Computed values

OH-terminated α-quartz SiO2(0001) (geminal silanols, 9.7 OH/nm²), etch step (*O)Si(OH)3 + H2O(g) → *OH + Si(OH)4(g) (H2O breaking the last Si-O back bond, with a neighbouring group of the surface as the proton's relay; once the site has reacted with 1 H2O), in-plane cell area of 1.44 nm² by r2SCAN+rVV10 (remark: charges from the smooth valence density) => q_Bader(reacting Si) at the TS 3.23 e